| Formula | System | Functional | Remark | Result |
|---|---|---|---|---|
| elementary step CH3CH(CH3)NH2* + * → CH3CH(CH3)NH* + H* on CoSi2(111) with Si termination | - | rev-vdW-DF2 | not checked against measurements | energy change of the surface reaction, each species adsorbed on its own -0.30 eV |
| Cl-transfer step from adsorbed MoCl2 to the Mo(110) surface, MoCl2* → MoCl* + Cl* | - | r2SCAN+rVV10//rev-vdW-DF2 | this method puts whole depositions too far uphill | energy change of the surface reaction, each species adsorbed on its own -0.01 eV |
| the reaction Zn(hfac)* → Zn* + hfac* on Ir(111) | hfac: hexafluoroacetylacetonate | r2SCAN+rVV10//rev-vdW-DF2 | this method puts whole depositions too far uphill | energy change of the surface reaction, each species adsorbed on its own 0.38 eV |
| H-covered Si(110) surface, apart from the reacting sites | reaction GeH2(g) → GeH2* (addition to dangling bonds; the Ge atom bridges the two sites) at two bonded surface atoms (bare Ge and bare Ge), 1.25 nm² slab cell | HSE06-D3(BJ)//r2SCAN+rVV10 | not checked against measurements | energy of the product relative to the separated reactants -2.36 eV |
| clean (0001) facet of Ru | reaction RuO4 → RuO3* + O* at a full inhibitor layer of methanethiol (bound by MeSH → CH3S* + ½ H2; 6.3 per nm²), lateral cell area: 1.57 nm² | optB88-vdW//r2SCAN+rVV10 | not checked against measurements; other bonds change too; the inhibitors move aside, over an unknown barrier | reaction energy with the products still adsorbed, referenced to the separated reactants -2.65 eV |
| Mo(NH2)F4* decomposition to Mo(NH2)F3* + F* over Mo/N-terminated β-Mo2N(001) | - | optB88-vdW//rev-vdW-DF2 | this method puts whole depositions too far uphill | energy change of the surface reaction, each species adsorbed on its own -0.29 eV |
| clean (110) facet of W | reaction [C4H9O3P]H* + MoO2Cl2 → [C4H9O3P]MoOCl2(OH)* at a full inhibitor layer of butylphosphonic acid (bound by BuPO3H2 → PC4H10O3* + ½ H2; 5.4 per nm²), less one molecule per cell,, lateral cell area: 1.48 nm² | rev-vdW-DF2//r2SCAN+rVV10 | not checked against measurements; other bonds change too; the reference layer relaxed to a lower form | reaction energy with the products still adsorbed, referenced to the separated reactants -2.05 eV |
| AlBr2(ads) → AlBr(ads) + Br(ads) on Al3Sc(111) with mixed Al/Sc termination | - | RPBE//rev-vdW-DF2 | this method puts whole depositions too far uphill | energy change of the surface reaction, each species adsorbed on its own -0.18 eV |
| biaxially strained (+1.5%) GaN(0001) with H termination outside the reaction site | reaction NH2* + H* → NH3(g) (recombinative desorption) at two neighbouring top atoms (Ga-NH2 and Ga-H), θ_H = 0.75 ML, cell area 1.08 nm² | HSE06-D3(BJ)//r2SCAN+rVV10 | not checked against measurements | reaction energy ΔEr to the isolated products 2.65 eV; reaction energy ΔE before by-product desorption, products adsorbed 0.83 eV; product desorption energy 1.82 eV |
| reaction H2* → 2 H* on Si-terminated tetragonal MoSi2(112) precovered with 16.9 Si per nm² | simulation cell of 1.24 nm² in the surface plane | rev-vdW-DF2 | not checked against measurements; the surface itself rearranges; the layer rearranges into a lower form than its reference; the layer has a lower arrangement that the search missed | energy change of the surface reaction, each species adsorbed on its own -1.32 eV |
| amorphous Al2O3 with 7.2 OH/nm² | reaction [C6H13S]* + Mo(CO)6 → [C6H13S]Mo(CO)5* + CO at a full inhibitor layer of hexanethiol (bound by HexSH + OH* → C6H13S* + H2O; 4.5 per nm²), lateral cell area: 1.11 nm² | HSE06-D3(BJ)//r2SCAN+rVV10 | not checked against measurements; one patch of a glass that a learned potential made; the slab has a lower form | reaction energy with the products still adsorbed, referenced to the separated reactants 1.18 eV; reaction energy between isolated reactants and isolated products 1.19 eV |
| methylated amorphous SiO2 (a model of SiOCH), with 2.8 Si-CH3 and 1.4 OH per nm² | reaction O-H* + SiH3(NiPr2) → O-SiH3* + HNiPr2 (SiH3(NiPr2) = (diisopropylamino)silane), 1.45 nm² cell | optB88-vdW//r2SCAN+rVV10 | not checked against measurements; one patch of a glass that a learned potential made; the slab may have a lower form | reaction energy with the products still adsorbed, referenced to the separated reactants -1.43 eV; reaction energy between isolated reactants and isolated products -0.85 eV; by-product desorption energy 0.58 eV |
| clean (111) facet of Pt | reaction MoCp2H2 → C10H11Mo* + H* (by C-H scission; MoCp2H2 = bis(cyclopentadienyl)dihydridomolybdenum), lateral cell area: 1.07 nm² | RPBE//r2SCAN+rVV10 | not checked against measurements; its electronic state is in doubt | reaction energy with the products still adsorbed, referenced to the separated reactants -1.05 eV |
| CuAl2(001) surface reaction C2H2* → CHC* + H* (θ phase, Al-terminated slab, 13.7 at./nm² of preadsorbed O) | simulation cell of 1.46 nm² in the surface plane | optB88-vdW//rev-vdW-DF2 | not checked against measurements; the surface itself rearranges; the layer rearranges into a lower form than its reference; an adsorbed state may be short-lived; the layer has a lower arrangement that the search missed; may include a further rebuilding of the surface | energy change of the surface reaction, each species adsorbed on its own -0.31 eV |
| H-transfer step from adsorbed CH3CH(CH3)NC to the Ni(111) surface, CH3CH(CH3)NC* → CH3CH(CH2)NC* + H* | - | optB88-vdW//rev-vdW-DF2 | not checked against measurements | energy change of the surface reaction, each species adsorbed on its own 0.44 eV |
| reaction Ta(N(CH3)2)(NH)* → Ta(HN(CH3)2)N* on N-terminated ε-TaN(10-11) | - | RPBE//rev-vdW-DF2 | this method puts whole depositions too far uphill | energy change of the surface reaction, each species adsorbed on its own 0.14 eV |
| the reaction Ni(CH3CH(CH3)NCHCHNC(CH3)CH3)* → Ni* + CH3CH(CH3)NCHCHNC(CH3)CH3* on Ni/Si-terminated NiSi(111) | - | rev-vdW-DF2 | this method puts whole depositions too far uphill; the surface itself rearranges | energy change of the surface reaction, each species adsorbed on its own -0.27 eV |
| otherwise H-covered Si(001)-2×1 with rebonded SB steps | reaction C2H2(g) → C2H2* (addition to dangling bonds; one C atom bonds to each site) at two neighbouring rebonded atoms at a step's foot (bare Si and bare Si), 4.73 nm² cell | HSE06-D3(BJ)//r2SCAN+rVV10 | not checked against measurements | energy of the product relative to the separated reactants -3.41 eV |
| the reaction Al(CH3)* + H* → Al* + CH4* on Cu(111) | - | RPBE//rev-vdW-DF2 | this method puts whole depositions too far uphill | energy change of the surface reaction, each species adsorbed on its own 0.44 eV |
| bare C54-TiSi2(001) | reaction RuCpEt(CO)2 → Ru(C5H5)(CO)2* + Et* (RuCpEt(CO)2 = dicarbonyl(cyclopentadienyl)(ethyl)ruthenium), 1.57 nm² cell | rev-vdW-DF2//r2SCAN+rVV10 | not checked against measurements; other bonds change too; the slab has a lower form | energy of the adsorbed products relative to the separated reactants, with surface annealing -3.15 eV |
| amorphous InGaZnO4 with 6.9 OH/nm² | reaction O-H* + MoO2Cl2 → O-MoOCl2(OH)*, lateral cell area: 1.16 nm² | ωB97M-V//r2SCAN+rVV10 | not checked against measurements; one patch of a glass that a learned potential made; the slab has a lower form | energy of the adsorbed products relative to the separated reactants, with surface annealing -1.62 eV |
| clean (10-10)-oriented β-Si3N4 surface | etch step Cl2(g) → Cl (on 1 N) + Cl (on 1 Si), with the surface's N-Si parted (Cl2 breaking its Cl-Cl bond), periodic slab with a lateral area of 1.32 nm² | HSE06-D3(BJ)//r2SCAN+rVV10 | not checked against measurements | E(product) − E(separated reactants) -4.07 eV |
| the reaction CHCHCHCH* → CHCHCH* + CH* on N/Ti-terminated TiN(100) | - | RPBE//rev-vdW-DF2 | not checked against measurements | energy change of the surface reaction, each species adsorbed on its own 1.69 eV |
| formation of Al(N(CH3)2)F* and N(CH3)2* from Al(N(CH3)2)2F* on the Al-terminated (110) facet of γ-phase TiAl | - | RPBE//rev-vdW-DF2 | this method puts whole depositions too far uphill | energy change of the surface reaction, each species adsorbed on its own 0.23 eV |
| the reaction CCHCHCHCCHCHC* → CHCHCHC* + CCHCHC* on Rh(111) precovered with 4.0 N per nm² | 1.01 nm² cell | r2SCAN+rVV10//rev-vdW-DF2 | not checked against measurements; the layer rearranges into a higher form than its reference, and a lower one may exist; the slab's lower magnetic state isn't used | energy change of the surface reaction, each species adsorbed on its own 0.55 eV |
| Cp ligand loss from Al(CH3CH(CH2)CH3)2(Cp)* to give Al(CH3CH(CH2)CH3)2* and adsorbed Cp on the Al/Ir-terminated (110) surface of IrAl | - | RPBE//rev-vdW-DF2 | this method puts whole depositions too far uphill | energy change of the surface reaction, each species adsorbed on its own -0.10 eV |
| reaction Ir(cyclo[CCHCHCHCH])* → Ir* + cyclo[CCHCHCHCH]* on Si-terminated IrSi(011) (axes b < a < c) | - | RPBE//rev-vdW-DF2 | this method puts whole depositions too far uphill | energy change of the surface reaction, each species adsorbed on its own 1.18 eV |
| SiN* dissociation to N* and Si* on the Al/Co-terminated CoAl(110) surface | - | RPBE//rev-vdW-DF2 | not checked against measurements | energy change of the surface reaction, each species adsorbed on its own -0.05 eV |
| organosilicate glass (SiCOH) with two methyl groups to three Si (modelled as Si27C18O45H54) | reaction Si-O + HBr → Si-Br + H-O of one molecule with one Si-O bond, at one 1.64 Å bond picked for a low product, with the attacked Si bonded to 3 O and 1 C, and the leaving O to 2 Si at an angle of 134° to the bond | rev-vdW-DF2 on r2SCAN+rVV10 geometries | the same calculation in r2SCAN+rVV10 missed its lab check on reaction energies; the glass is a bond-switching model | ΔE_rxn (vs. free molecule + empty glass, negative = favourable) -0.18 eV |
| 4H-SiC(0001) surface with each outermost Si atom capped by a single H | reaction Si-H* + SiMe3(NMe2) → Si-NMe2* + SiHMe3 (SiMe3(NMe2) = (dimethylamino)trimethylsilane), lateral cell area: 0.98 nm² | HSE06-D3(BJ)//r2SCAN+rVV10 | not checked against measurements; on the hexagonally stacked one of this polytype's two terraces | reaction energy with the products still adsorbed, referenced to the separated reactants -0.19 eV; reaction energy between isolated reactants and isolated products 0.24 eV; by-product desorption energy 0.43 eV |
| the reaction W(CO)2* → W(CO)* + CO* on Si-terminated tetragonal WSi2(112) | - | rev-vdW-DF2 | this method puts whole depositions too far uphill | energy change of the surface reaction, each species adsorbed on its own 1.36 eV |
| hydroxylated m-HfO2(001) with 7.6 bridging OH groups per nm² | reaction O-H* + O-MoO2Cl* → (O)2MoO2* + HCl (later ligand exchange; following O-H* + MoO2Cl2 → O-MoO2Cl* + HCl; the grafted Mo is bonded to two O and one OH of the surface), 1.06 nm² slab cell | HSE06-D3(BJ)//r2SCAN+rVV10 | not checked against measurements | reaction energy ΔEr to the isolated products 1.73 eV; energy of reaction to the separated products, best of the sites examined 1.28 eV |